| crystal | space group | functional | intensity reflection coefficient at 450 nm [%] | intensity reflection coefficient at 550 nm [%] | intensity reflection coefficient at 633 nm [%] | intensity reflection coefficient at 650 nm [%] |
|---|---|---|---|---|---|---|
| Ir$_{6}$Al$_{2}$B | Fm-3m, cubic | DFT (r2SCAN) | 64 | 51 | 44 | 46 |
| Zr$_{3}$MoAl$_{8}$ | R3m, rhombohedral | DFT (r2SCAN) | 53 | 52 | 54 | 53 |